{"compound": "gaseous [AlHCl2]2", "method": "PBE0-D3(BJ)", "molecular dipole moment [D]": 0.01, "energy of the highest occupied molecular orbital [eV]": -9.15, "calculated HOMO/LUMO gap, ΔEH-L [eV]": 8.24, "E_ZPE [kJ mol⁻¹]": 57.2, "standard molar entropy S°_m(298 K) [J/(mol K)]": 405, "harmonic wavenumber of the most intense infrared absorption [cm-1]": 609}
{"compound": "monoclinic HfO2", "space_group": "P21/c", "system": "S on O's site, on the O site with 3 Hf neighbours at a mean 2.08 Å, net spin 0 μB at charge +8 and 1 μB at charge +7", "method": "r²SCAN", "remark": "it has rearranged away from the named sites; the same atoms are lower as another defect; one charge is never the lowest (negative U); an unsure charge correction; one vibration describes it poorly; from an extrapolated curve; such values missed their lab check", "dimensionless Huang–Rhys coupling constant S for the defect relaxing in charge state +8 from its charge +7 geometry": 85}
{"compound": "cubic SrTiO3", "system": "N on the O site, best-case growth conditions for incorporation, μ_N = -1.03 eV and μ_O = -4.1 eV with the elemental standard states as zero", "method": "r²SCAN with HSE06 band edges", "remark": "not checked against measurements", "formation energy E_f of the defect with charge +3 for a Fermi level at the top of the valence band [eV]": -2.05, "formation energy E_f of the defect with charge +2 for a Fermi level at the top of the valence band [eV]": -0.96, "formation energy E_f of the defect with charge +1 for a Fermi level at the top of the valence band [eV]": 0.90, "formation energy E_f of the defect with charge 0 for a Fermi level at the top of the valence band [eV]": 2.21, "formation energy E_f of the defect with charge -1 for a Fermi level at the top of the valence band [eV]": 3.63, "formation energy with the Fermi level at midgap [eV]": 1.97}
{"compound": "second intermediate in the aqueous oxidation of the Ge-Si bond of Ge(SiH3)(OH)2-SiH3 (a cluster model of SiGe) by HO2⁻", "system": "1 further explicit water, etchant at 1 mol/L, multistep oxidation; at this point: with the bond broken and nothing in its place", "method": "B3LYP-D4/C-PCM", "germanium–silicon separation along the bond to the leaving group [Å]": 5.857}
{"compound": "PCl3 on the bare copper (111) surface", "system": "coverage 1.14 per nm², reacted: split into P (on Cu) and 3 × Cl (on Cu), 3 P-Cl bonds opened", "method": "vdW-DF2", "remark": "the same calculation in r2SCAN+rVV10 missed its lab check; the product may have another structure in this method; other products may be lower", "energy of reactive adsorption from the gas phase, negative for exothermic adsorption [eV]": -2.50}
{"compound": "gaseous RuI(CO)⁺", "system": "triplet, cation of: carbonyliodoruthenium", "method": "r²SCAN-D4//ωB97X-D3(BJ)", "E_elec(S = 2) − E_elec(S = 1) [eV]": 0.52}
{"compound": "glassy In2O3", "system": "O atom (bonded to 4 In; 3.19 Å from the defect) at an O vacancy (charge 0; the missing O was bonded to 4 In; nearest metals In at 1.8 Å, In at 2.2 Å, In at 2.9 Å, In at 3.0 Å and In at 3.1 Å)", "method": "r²SCAN", "remark": "not checked against measurements; a learned potential made the glass; it may ionize in a larger cell; includes a lasting rearrangement of the glass; with the core hole its sign may differ", "initial-state O 1s core-level shift (CLS) from the mean O binding energy in the defect-free film [eV]": 0.56, "O 1s binding energy shift in the initial-state approximation, relative to the same atom without the defect [eV]": 0.33}
{"compound": "orthorhombic ZrMoGe", "space_group": "Pnma", "system": "geometry optimized at the r²SCAN level, axis convention b < a < c", "method": "r²SCAN", "ρ₀λ product along a (constant mean free path approximation) [×10⁻¹⁶ Ω m²]": 18.5, "ρ₀λ product along b (constant mean free path approximation) [×10⁻¹⁶ Ω m²]": 30.2, "(ρ₀λ)_c, constant mean free path [×10⁻¹⁶ Ω m²]": 21.5, "ρλ product (constant mean free path, from the direction-averaged conductivity) [×10⁻¹⁶ Ω m²]": 22.4}